First-principles data

[DFT-r2SCAN] langbeinite-type K2Mg2Be3F12: net moment = 0.00 μB per atom
[DFT-PBEsol] MnP-type RhSb: net moment = 0.00 μB per atom
[DFT-r2SCAN] L12 zirconium trialuminide [Pm-3m, No. 221]: net moment = 0.00 μB per atom
[DFT-r2SCAN] Y2Pd2In [P4/mbm, No. 127]: net moment = 0.00 μB per atom
[r2SCAN+rVV10] PbZr3Si4O16 [P-4m2, No. 115]: net moment = 0.00 μB per atom
[r2SCAN+rVV10] NbMo4B2As [I4/mcm, No. 140]: net moment = 0.00 μB per atom
[DFT-r2SCAN] YHfSi [I4/mmm, No. 139]: net moment = 0.37 μB per atom
[DFT-r2SCAN] CaLuPt2 [Fm-3m, No. 225]: net moment = 0.00 μB per atom
[r2SCAN+rVV10] InAlS3 [Pnma, No. 62]: net moment = 0.00 μB per atom
[r2SCAN+rVV10] CuGaI4 [I-4, No. 82]: net moment = 0.00 μB per atom
[DFT-PBE] IrBe2B2 [I4/mmm, No. 139]: net moment = 0.00 μB per atom
[r2SCAN+rVV10] ThRuSi3 [I4mm, No. 107]: net moment = 0.00 μB per atom
[DFT-HSE06] Y2PoO2 [C2/c, No. 15]: net moment = 0.00 μB per atom
[DFT-r2SCAN] LaOsIrP2 [P4/nmm, No. 129]: net moment = 0.00 μB per atom
[DFT-r2SCAN] Ti2Cu3P4 [Pm, No. 6]: net moment = 0.00 μB per atom
[r2SCAN+rVV10] Na2BaCe2As4 [R-3m]: net moment = 0.00 μB per atom
[DFT-r2SCAN] Ba2MgGe2 [Cmcm]: net moment = 0.00 μB per atom
[DFT-r2SCAN] ScGeAsO6 [P312]: net moment = 0.00 μB per atom
[r2SCAN+rVV10] ZrTeSe [F-43m]: net moment = 0.00 μB per atom
[DFT-r2SCAN] AcMgSi [I4/mmm, No. 139]: net moment = 0.00 μB per atom
[r2SCAN+rVV10] ThSnSb3 [P4/nmm]: net moment = 0.00 μB per atom
[DFT-PBE] KAlSi [P4/nmm, No. 129]: net moment = 0.00 μB per atom
[r2SCAN+rVV10] LiPbIO6 [P312, No. 149]: net moment = 0.00 μB per atom
[r2SCAN+rVV10] spinel MgSc2Se4 [Fd-3m]: net moment = 0.00 μB per atom
[DFT-r2SCAN] ScCoGa5 [P4/mmm]: net moment = 0.00 μB per atom
[r2SCAN+rVV10] Hf2ReCu [Fm-3m]: net moment = 0.00 μB per atom
[r2SCAN+rVV10] Ag2CdCl4 [Imma, No. 74]: net moment = 0.00 μB per atom
[DFT-r2SCAN] La2ON [I41/amd]: net moment = 0.00 μB per atom
[DFT-r2SCAN] Si51Se [R3, No. 146]: net moment = 0.00 μB per atom
[DFT-r2SCAN] NiIr3 [Pm-3m, No. 221]: net moment = 0.60 μB per atom
[DFT-r2SCAN] Tb5Ni2Bi [I4/mcm, No. 140] (remark: 4f moments left out): net moment = 0.00 μB per atom
[DFT-r2SCAN] RuIrP [F-43m, No. 216]: net moment = 0.00 μB per atom